We ran ωB97M-V//ωB97X-D3(BJ) on the gas-phase oxidative addition of HCl to Ir(acac) to give IrH(acac)Cl (acac: acetylacetonate) (remark: this method missed its lab check on transition metals' reaction enthalpies) and found that its ΔH$_{rxn}$ at 298 K is -246.9 kJ/mol, its ΔG$_{rxn}$ (100 °C, 1 bar) is -195.4 kJ/mol, its ΔG$_{rxn}$ (200 °C, 1 bar) is -181.4 kJ/mol, its ΔG$_{rxn}$ (300 °C, 1 bar) is -167.5 kJ/mol and its ΔG$_{rxn}$ (400 °C, 1 bar) is -153.7 kJ/mol.

When the gas-phase reaction PH2(tBu) + HF → PH2F + isobutane is calculated with CCSD(T)//PBE0-D3(BJ), the enthalpy of reaction at 298 K is -19.9 kJ/mol.

We ran CCSD(T)//PBE0-D3(BJ) on the gas-phase reaction Al(N(CH3)2)2(Me-amd) → AlH(N(CH3)2)(Me-amd) + CH3NCH2 (Me-amd: N,N'-dimethylacetamidinate) (remark: not checked against measurements) and found that its enthalpy of reaction at 298 K is 161.9 kJ/mol.

When the gas-phase reaction InH3 + H2O → InH2(OH) + H2 is calculated with ωB97M(2)//PBE0-D3(BJ) (remark: not checked against measurements), the enthalpy of reaction at 298 K is -29.9 kJ/mol.

We ran CCSD(T)//ωB97X-D3(BJ) on the gas-phase addition of SiH4 to WO2Cl2 to form WH(O)(SiH3O)Cl2 (remark: not checked against measurements) and found that its ΔH$_{rxn}$ at 298 K is -44.1 kJ/mol.

We ran ωB97M(2)//PBE0-D3(BJ) on the gas-phase reaction (CH3)2NNH2 → CH3NCH2 + NH3 (remark: not checked against measurements) and found that its enthalpy of reaction at 298 K is -43.7 kJ/mol.

When the gas-phase reaction SiMe3(OiPr) → SiMe3(OH) + propene is calculated with ωB97M-V//PBE0-D3(BJ) (remark: not checked against measurements), the enthalpy of reaction at 298 K is 62.6 kJ/mol, the Gibbs free energy of reaction at 298 K and 1 bar is 9 kJ/mol, the Gibbs free energy of reaction at 500 K and 1 bar is -31 kJ/mol and the Gibbs free energy of reaction at 700 K and 1 bar is -70 kJ/mol.

When the gas-phase reaction Al(Me-amd)(C2H5)2 → Al(Me-amd) + CH3CH2CH2CH3 (Me-amd: N,N'-dimethylacetamidinate) is calculated with r2SCAN-D4//PBE0-D3(BJ) (remark: not checked against measurements), the enthalpy of reaction at 298 K is 164.2 kJ/mol.

We ran ωB97M-V//PBE0-D3(BJ) on the gas-phase reaction MoOF4 → MoF4 + O (remark: not checked against measurements; unsure, as CCSD(T) disagrees) and found that its enthalpy of reaction at 298 K is 547.1 kJ/mol.

We ran rev-vdW-DF2//PBE0-D3(BJ) on the gas-phase reaction Al(MeCp)(CH3)2 → Al(MeCp) + C2H6 (remark: not checked against measurements) and found that its enthalpy of reaction at 298 K is 39.5 kJ/mol.

When the gas-phase reaction Pb(OMe)2 → PbH(OMe) + HCHO is calculated with CCSD(T)//PBE0-D3(BJ) (remark: not checked against measurements), the enthalpy of reaction at 298 K is 145.0 kJ/mol.

We ran ωB97M-V//PBE0-D3(BJ) on the gas-phase reaction Sc(Me-amd)Cp2 → Sc(CH3NC(CH2)NCH3)Cp + CpH (Me-amd: N,N'-dimethylacetamidinate) (remark: not checked against measurements) and found that its enthalpy of reaction at 298 K is 304.5 kJ/mol.